Relaxed structures from a DFT study of an SnS-type monolayer of GeS; at +2% strain along the armchair axis with the other axis held

They can include metastable forms, forms that only their symmetry keeps from distorting, and reference structures, such as a clean host or a free molecule. Many lattices were held, and may come from another functional.

A free-standing sheet (2 Ge and 2 S atoms), relaxed in r2SCAN+rVV10:
4
Lattice="4.6879 0 0 0 3.5349 0 0 0 17" pbc="T T F"
S 1.32 0 7.029
Ge 2.703 1.767 7.943
Ge 0.067 0 9.057
S 1.45 1.767 9.971

A free-standing sheet (2 Ge and 2 S atoms), relaxed in r2SCAN:
4
Lattice="4.7839 0 0 0 3.5353 0 0 0 17" pbc="T T F"
S 1.345 0 7.031
Ge 2.736 1.768 7.932
Ge 0.091 0 9.068
S 1.482 1.768 9.969

A free-standing sheet (2 Ge and 2 S atoms), relaxed in PBEsol:
4
Lattice="4.112 0 0 0 3.7362 0 0 0 17" pbc="T T F"
S 1.153 0 6.998
Ge 2.438 1.868 7.925
Ge 4.104 0 9.075
S 1.277 1.868 10.002

A free-standing sheet (2 Ge and 2 S atoms), relaxed in LDA:
4
Lattice="4.0439 0 0 0 3.7149 0 0 0 17" pbc="T T F"
S 1.122 0 7.008
Ge 2.409 1.857 7.911
Ge 4.025 0 9.089
S 1.267 1.857 9.992
